Simulation summary

## PdFeTe2 (P-3m1), (10-10) surface, 10.3 Å film
r2SCAN results
surface formation energy: 0.4 J/m²

## LiCrGe$_{2}$O$_{6}$ (C2/c), (0 0 1) facet, 10.2 Å thin film
PBEsol+U results
remark: doubtful: it includes the strain energy of another functional's geometry
surface formation energy: 1.2 J/m²

## CdSn2Te3 (I4/mmm), (100) surface, 6.6 Å film
PET-MAD-S 1.6 (machine-learned potential) results
surface formation energy: 0.5 J/m²

## BaBF$_{5}$ (Pmn2$_{1}$), (1 0 0) facet, 5.0 Å thin film
PET-MAD-S 1.6 (machine-learned potential) results
surface formation energy: 0.3 J/m²

## AlTiSiN (P6$_{3}$mc), (11-20) facet, 7.1 Å thin film
SOGGA results
remark: doubtful: it includes the strain energy of another functional's geometry
surface formation energy: 1.2 J/m²

## InGaAsSb (P222$_{1}$), (1 1 0) facet, 8.6 Å thin film
r²SCAN+rVV10+SOC results
remark: doubtful: it includes the strain energy of another functional's geometry
surface formation energy: 0.6 J/m²

## CuZn$_{2}$Al (Pmmn), (1 0 0) facet, 8.6 Å thin film
HSE06 results
remark: doubtful: it includes the strain energy of another functional's geometry
surface formation energy: 0.6 J/m²

## Sc$_{2}$AsS (R-3m), (10-10) facet, 10.8 Å thin film
HSE06 results
remark: doubtful: it includes the strain energy of another functional's geometry
surface formation energy: 1.5 J/m²

## Zr$_{2}$Ni$_{2}$Au (P4/mbm), (1 0 1) facet, 10.4 Å thin film
HSE06 results
remark: doubtful: it includes the strain energy of another functional's geometry
surface formation energy: 2.0 J/m²

## Fe$_{3}$Ni$_{4}$Ga (I4/mmm), (1 0 0) facet, 8.8 Å thin film
PBEsol results
surface formation energy: 2.5 J/m²

## YB6 (Pm-3m), (110) surface, 8.6 Å film
HSE06 results
remark: doubtful: it includes the strain energy of another functional's geometry
surface formation energy: 3.0 J/m²

## Pt$_{7}$Ga$_{2}$Sn (I4/mmm), (1 0 0) facet, 8.1 Å thin film
r²SCAN+SOC results
remark: doubtful: it includes the strain energy of another functional's geometry
surface formation energy: 1.7 J/m²

## Pd$_{2}$Au$_{2}$AgCu$_{2}$ (C2/m), (0 0 1) facet, 17.7 Å thin film
BEEF-vdW results
surface formation energy: 1.2 J/m²

## Hf$_{3}$Ru$_{2}$Ir (P4/mmm), (1 1 0) facet, 9.2 Å thin film
r²SCAN+SOC results
remark: doubtful: it includes the strain energy of another functional's geometry
surface formation energy: 2.1 J/m²

## Sr$_{2}$HgGe (Fm-3m), (1 1 0) facet, 13.6 Å thin film
PBEsol results
surface formation energy: 0.6 J/m²

## Ag$_{5}$Al$_{4}$ (I4/mmm), (1 0 0) facet, 8.7 Å thin film
r²SCAN+rVV10 results
surface formation energy: 1.3 J/m²